crystal & symmetry & system & functional & remark & result \\
\hline
InSb$_{2}$S$_{4}$Cl(20$\bar{1}$) & C2/m & a half layer of S termination above Sb$_{2}$Cl, from the bulk band edges & HSE06 & - & IP 6.11 eV \\
Nb-Fe-Ru compound NbFe$_{4}$Ru & F$\bar{4}$3m & (110)-oriented surface, NbFe$_{2}$Ru termination above 2 Fe & r2SCAN & - & vacuum work function 4.04 eV \\
MnCoP (manganese cobalt phosphide) & Pnma & dilute V solute & r2SCAN & it replaces Mn; with a chemical potential of -0.91 eV for the replaced atom & E$_{sol}$ relative to the pure solute element -1.28 eV \\
Ti-W compound TiW$_{3}$ & Fm$\bar{3}$m & (111)-oriented surface, Ti termination above W & r2SCAN & - & vacuum work function 3.46 eV \\
Cd$_{3}$Mg$_{2}$TeS$_{4}$ & I$\bar{4}$m2 & In$_{\mathrm{Cd}}$ defect, at (0, 0, 0.19) on a 4e lattice site & DD-RSH-CAM & further charges may be stable & charge-state transition level (+/−) referenced to the VBM 2.22 eV; charge-state transition level (+/−) under the CBM 0.09 eV \\
scheelite-type CaMoO4 & I41/a & (112) surface, ending in O over O & r2SCAN & - & occupied surface-state energy referenced to the valence band top 0.18 eV; azimuthally averaged tensile surface stress 0.6 N/m \\
beta-TiAl$_{2}$O$_{5}$ & - & Ga$_{\mathrm{Ti}}$ defect & HSE06 & further charges may be stable & charge-state transition level (+/−) referenced to the VBM 1.16 eV; charge-state transition level (+/−) under the CBM 3.59 eV \\
zircon-type HfSiO$_{4}$ & - & B$_{\mathrm{Si}}$–B$_{\mathrm{Si}}$ complex & PBE0 & - & association energy for B$_{\mathrm{Si}}^{-}$ + B$_{\mathrm{Si}}^{-}$ ⇌ (B$_{\mathrm{Si}}$-B$_{\mathrm{Si}}$)$^{2-}$ (positive = bound) -0.15 eV \\
BaIn$_{2}$O$_{4}$ (barium indium oxide) & P2$_{1}$/m & V$_{\mathrm{O}}$ defect, at (0.64, 0.25, 0.07) on a 2e lattice site & r²SCAN with HSE06 band edges & further charges may be stable & charge-state transition level (2+/+) referenced to the VBM 2.62 eV; charge-state transition level (2+/+) under the CBM 1.08 eV; charge-state transition level (+/0) referenced to the VBM 2.81 eV; charge-state transition level (+/0) under the CBM 0.90 eV \\
Hf2ON2 & I4/mmm & interstitial Hf, in the growth that favours it most & r²SCAN with HSE06 band edges & further charges may be stable & charge-state +4 formation energy (E$_{F}$ at the VB maximum) -1.83 eV; charge-state +3 formation energy (E$_{F}$ at the VB maximum) -1.46 eV; charge-state +2 formation energy (E$_{F}$ at the VB maximum) 0.02 eV; charge-state +1 formation energy (E$_{F}$ at the VB maximum) 2.90 eV; charge-state 0 formation energy (E$_{F}$ at the VB maximum) 5.88 eV \\
VPS$_{4}$(11$\bar{1}$) & C2/m & S termination above S, P and V & r²SCAN+rVV10 & - & sphere-integrated magnetic moment of the topmost vanadium atoms 1.64 μ_B \\
AmSe$_{2}$Cl$_{2}$ & C2/m & - & r²SCAN+rVV10 & - & single-layer total magnetization 6 μB per formula unit; vertical distance between the top and bottom atoms of a layer 3.79 angstrom; repeat distance per layer in the bulk 6.21 angstrom; nearest atom-pair distance across the interlayer gap 3.46 angstrom \\
Ta$_{2}$V$_{0.667}$Ni$_{0.333}$O$_{6}$ & P4$_{2}$/mnm & random alloy & r²SCAN+U & - & volume per atom 11.5 Å³/atom \\
ferroelectric orthorhombic HfO$_{2}$ & - & Be$_{\mathrm{Hf}}$ defect & DD-RSH-CAM & - & charge-state transition level (0/2−) referenced to the VBM 2.23 eV; charge-state transition level (0/2−) under the CBM 4.96 eV \\
zinc-blende BN & - & interstitial H (H$_{\mathrm{i}}$) diffusion, singly negative & r2SCAN & - & E$_{mig}$ for 3D diffusion 1.38 eV \\
Li$_{2}$Ti$_{6}$O$_{13}$ (lithium titanium oxide) & C2/m & V$_{\mathrm{Li}}$ defect & r²SCAN with HSE06 band edges & - & unpaired-spin count for q = +2 1; unpaired-spin count for q = +1 0.00; unpaired-spin count for q = -1 0.00 \\
K$_{3}$BS$_{3}$(10$\bar{1}$) & P2$_{1}$/c & K termination above KS, from the bulk band edges & r²SCAN+rVV10 & - & IP 3.41 eV \\
rock-salt CaTe(110) & - & CaTe termination above CaTe, from the bulk band edges & r²SCAN+rVV10 & - & IP 4.82 eV \\
MgZn$_{2}$Te$_{3}$ (magnesium zinc telluride) & Cc & Li$_{\mathrm{Mg}}$ defect, under the most favorable growth conditions for the defect & r²SCAN+rVV10 with HSE06 band edges & - & defect formation energy at mid-gap -0.11 eV \\
L10 AlMn(100) & - & a half layer of Mn termination above Al & r2SCAN & - & surface energy per unit area 1.91 J m⁻² \\
TaNdNaKO$_{5}$ & P4/nmm & V$_{\mathrm{K}}$ defect, under the most favorable growth conditions for the defect & r²SCAN with HSE06 band edges & further charges may be stable & defect formation energy at mid-gap 0.12 eV \\
delafossite LaCuO2 & R-3m & Mg on Cu's site & HSE06 & further charges may be stable & charge-state transition level (+/0) referenced to the VBM 2.62 eV; charge-state transition level (+/0) under the CBM 1.25 eV; charge-state transition level (0/−) referenced to the VBM 2.91 eV; charge-state transition level (0/−) under the CBM 0.96 eV \\
La$_{0.75}$Mg$_{0.25}$CoGe & P4/nmm & random alloy & r2SCAN & - & mean nearest-neighbor La–Co bond distance 3.01 angstrom; mean nearest-neighbor La–Ge bond distance 3.20 angstrom; mean nearest-neighbor Mg–Co bond distance 2.74 angstrom; mean nearest-neighbor Mg–Ge bond distance 3.14 angstrom \\
CuYOSe & P4/nmm & V$_{\mathrm{Cu}}$ defect & DD-RSH-CAM & - & charge-state transition level (0/−) referenced to the VBM 0.04 eV; charge-state transition level (0/−) under the CBM 2.97 eV \\